DFT results

formula	space group	case	method	remark	specific surface energy [J m-2]
V4GaS8	F-43m, cubic	(0 0 1) slab, d_slab = 4.8 Å	GGA-PBEsol	-	0.4
copper indium sulfide (CuInS2)	Pnma, orthorhombic	(1 0 0) slab, d_slab = 12.8 Å	N12	doubtful: it includes the strain energy of another functional's geometry	0.2
dibarium silicide (Ba2Si)	Pnma, orthorhombic	(0 0 1) slab, d_slab = 19.9 Å	WC	doubtful: it includes the strain energy of another functional's geometry	0.5
W2Mo	I4/mmm, tetragonal	(0 0 1) slab, d_slab = 9.4 Å	HSE	doubtful: it includes the strain energy of another functional's geometry	4.6
Sc5GeTe5	C2/m, monoclinic	(1 0 0) slab, d_slab = 12.1 Å	LDA	doubtful: it includes the strain energy of another functional's geometry	1.1
V3W6Cr2	C2/m, monoclinic	(1 1 0) slab, d_slab = 4.2 Å	r²SCAN	-	3.4
SrMgZnGe2	I-4m2, tetragonal	(1 0 0) slab, d_slab = 6.6 Å	AM05	doubtful: it includes the strain energy of another functional's geometry	1.0
2H-barium nickelate	-	(11-20) slab, d_slab = 8.4 Å	r2SCAN+rVV10	-	1.2
Ti6Ta2Mo	P-3	(0001) surface, 8.4 Å film	r²SCAN	doubtful: it includes the strain energy of another functional's geometry	2.3
TiMo4	R-3m, rhombohedral	(0001) slab, d_slab = 13.6 Å	GGA-PBEsol	-	3.1
MgLa2Co2	Immm, orthorhombic	(0 1 0) slab, d_slab = 8.6 Å	HSE	doubtful: it includes the strain energy of another functional's geometry	0.9
Pb3CdSeTe3	Cm, monoclinic	(0 1 0) slab, d_slab = 4.4 Å	HISS	doubtful: it includes the strain energy of another functional's geometry	0.2
Y2GeAs	Cmcm	(001) surface, 7.9 Å film	GGA-PBEsol	-	1.3
CaMg3	P6_3/mmc, hexagonal	(10-11) slab, d_slab = 15.7 Å	GGA-PBEsol	-	0.7
HfNb2TiO8	Imm2, orthorhombic	(0 1 0) slab, d_slab = 10.1 Å	r2SCAN+rVV10	doubtful: a label or description may not fit the structure that was computed	1.0
Heusler YCu2In	-	(1 1 0) slab, d_slab = 4.6 Å	HISS	doubtful: it includes the strain energy of another functional's geometry	1.3
IrNi3	P4/mmm	(110) surface, 5.5 Å film	r2SCAN+rVV10	doubtful: it includes the strain energy of another functional's geometry	2.9
HfCoNiGa	F-43m	(110) surface, 8.5 Å film	HSE	doubtful: it includes the strain energy of another functional's geometry	2.2
Ti2TaNbC3	R3m, rhombohedral	(11-20) slab, d_slab = 6.2 Å	BLYP	doubtful: it includes the strain energy of another functional's geometry	2.7
ScHf2NiCu2Al3	Amm2	(010) surface, 22.3 Å film	HSE	doubtful: it includes the strain energy of another functional's geometry	2.2
thorium monoselenide (ThSe)	Pm-3m, cubic	(1 1 0) slab, d_slab = 5.1 Å	HSE	doubtful: it includes the strain energy of another functional's geometry	1.0
MgCd3STe3	P3m1, trigonal	(11-20) slab, d_slab = 11.1 Å	LDA	doubtful: it includes the strain energy of another functional's geometry	0.4
nickel digermanide (NiGe2)	Fm-3m, cubic	(1 1 1) slab, d_slab = 13.1 Å	r²SCAN	-	0.8
ZrTi3Ge2	I4mm, tetragonal	(1 0 0) slab, d_slab = 7.4 Å	r²SCAN	-	2.1
C40 vanadium disilicide	-	(11-20) slab, d_slab = 9.8 Å	rMS-RPBEl	doubtful: it includes the strain energy of another functional's geometry	2.3
YMnFeGe2	I-4m2	(100) surface, 3.9 Å film	r2SCAN+rVV10	doubtful: it includes the strain energy of another functional's geometry	1.7
Ti3AgS6	R-3, rhombohedral	(11-20) slab, d_slab = 8.8 Å	LDA	doubtful: it includes the strain energy of another functional's geometry	0.7
IrGa2O6	Pnnm, orthorhombic	(1 0 0) slab, d_slab = 9.0 Å	N12	doubtful: it includes the strain energy of another functional's geometry	0.7
Sr2PdGa3	P-6m2	(11-20) surface, 4.3 Å film	GGA-PBEsol	-	0.9
Ba3Ge4	Immm, orthorhombic	(1 0 0) slab, d_slab = 10.6 Å	r²SCAN	-	0.4
W7Ni6	R-3m, rhombohedral	(10-11) slab, d_slab = 12.2 Å	vdW-DF3-opt1	doubtful: it includes the strain energy of another functional's geometry	3.3
ErSF	P4/nmm, tetragonal	(1 0 0) slab, d_slab = 3.7 Å	r²SCAN	not the ground state	-0.1